{"formula": "Ag3Rh", "sg": "Pm-3m", "xc": "DFT (PBE)", "theoretical band gap [eV]": 0.00}